DFT results

[RPBE//rev-vdW-DF2] splitting of surface-bound SiH3N(CH3)2 into adsorbed SiH2N(CH3)2 and one hydrogen adatom on the silicon-terminated (111) face of CoSi2 precovered with 9.0 chlorine atoms per square nanometer, supercell area of 1.12 nm² (remark: the surface itself rearranges; the layer rearranges into a higher form than its reference, and a lower one may exist; may include a further rebuilding of the surface): transition-state energy referenced to the vapour-phase reactant = 2.09 eV